Crystal  Space group  Case  Theory  Result
GaAg7Au3  P3  cadmium-on-silver substitution (Cd_Ag) (next to 7 Ag, 2 Au and 2 Ga), 1 in 21  GGA-PBEsol  density of states N(E) averaged over approximately EF ± 0.4 eV 0.294 states/eV per atom
Al2PAs  C2/m  neutral arsenic vacancy (V_As), 32-atom cell  r²SCAN  density of states N(E) averaged over approximately EF ± 0.4 eV 0.120 states/eV per atom
Mo3TiHf2N6  P1  neutral titanium on the molybdenum site (Ti_Mo) (site 2 of 3), 36-atom cell  SOGGA11  density of states N(E) averaged over approximately EF ± 0.4 eV 0.327 states/eV per atom
Zr8NO3  C2/m  neutral C interstitial, 36-atom cell  GGA-PBEsol  density of states N(E) averaged over approximately EF ± 0.4 eV 0.463 states/eV per atom
MoTaS2Se2  P3m1  iodine-on-selenium substitution (I_Se) (site 1 of 4), 1 in 12  rVV10  density of states N(E) averaged over approximately EF ± 0.4 eV 0.492 states/eV per atom
HfCuSn  P63mc  Zr substituting for Hf, 1 in 12  HSE  density of states N(E) averaged over approximately EF ± 0.4 eV 0.279 states/eV per atom
A15 SnV3  Pm-3n  antimony-on-tin substitution (Sb_Sn), 1 in 8  DFT-LDA  density of states N(E) averaged over approximately EF ± 0.4 eV 1.373 states/eV per atom
PtCo3Sc2  R-3m  neutral scandium vacancy (V_Sc), 24-atom cell  GGA-PBEsol  density of states N(E) averaged over approximately EF ± 0.4 eV 1.071 states/eV per atom; spin polarization near the Fermi level -35.59 %; total spin moment per cell 11.78 μ_B; largest single-site spin moment (m_max) 1.272 μ_B
C40 niobium disilicide  -  scandium-on-niobium substitution (Sc_Nb), 11.1% Sc  optB88-vdW  density of states N(E) averaged over approximately EF ± 0.4 eV 0.305 states/eV per atom
Sr2Rh4ZnSn3  P-4m2  -  MGGAC  density of states N(E) averaged over approximately EF ± 0.4 eV 0.449 states/eV per atom
β-ditantalum nitride  -  tungsten-on-tantalum substitution (W_Ta), 1 in 18  vdW-DF3-opt2  density of states N(E) averaged over approximately EF ± 0.4 eV 0.412 states/eV per atom
L12 Pt3Ti  Pm-3m  arsenic-on-platinum substitution (As_Pt), 1 in 24  HSE  density of states N(E) averaged over approximately EF ± 0.4 eV 0.554 states/eV per atom
Sn2ZrHf5Ge  Amm2  -  DFT-LDA  density of states N(E) averaged over approximately EF ± 0.4 eV 0.526 states/eV per atom
PdAsO4  I4_1md  -  HSE  density of states N(E) averaged over approximately EF ± 0.4 eV 0.213 states/eV per atom
Mo2Se3Te  Pm  -  r²SCAN  density of states N(E) averaged over approximately EF ± 0.4 eV 0.253 states/eV per atom
SnTi2  I4/mmm  -  DFT-LDA  density of states N(E) averaged over approximately EF ± 0.4 eV 1.049 states/eV per atom
Ga2Au2Ba  P4/nmm  -  r²SCAN  density of states N(E) averaged over approximately EF ± 0.4 eV 0.519 states/eV per atom
Ti3Ta5C8  C2/m  neutral carbon vacancy (V_C) (site 3 of 3), 32-atom cell  GGA-PBEsol  density of states N(E) averaged over approximately EF ± 0.4 eV 0.302 states/eV per atom
L10 IrNb  -  germanium-on-iridium substitution (Ge_Ir), 1 in 16  r²SCAN  density of states N(E) averaged over approximately EF ± 0.4 eV 0.728 states/eV per atom
Al5Co2  P6_3/mmc  arsenic-on-cobalt substitution (As_Co) (12-fold site), 1 in 8  HSE  density of states N(E) averaged over approximately EF ± 0.4 eV 0.205 states/eV per atom
Pt3TiCa2Si4  P-4m2  neutral silicon vacancy (V_Si) (site 1 of 3), 40-atom cell  GGA-PBEsol  density of states N(E) averaged over approximately EF ± 0.4 eV 0.496 states/eV per atom
Ti4La3SrO12  Pmm2  neutral strontium on the lanthanum site (Sr_La) (site 3 of 3), 40-atom cell  r²SCAN  density of states N(E) averaged over approximately EF ± 0.4 eV 0.342 states/eV per atom
YMg6Ca2  P6/mmm  neutral magnesium vacancy (V_Mg), 27-atom cell  GGA-PBEsol  density of states N(E) averaged over approximately EF ± 0.4 eV 0.857 states/eV per atom
Ga2ScLa  P4/mmm  neutral scandium vacancy (V_Sc), 32-atom cell  r2SCAN+SOC  density of states N(E) averaged over approximately EF ± 0.4 eV 0.637 states/eV per atom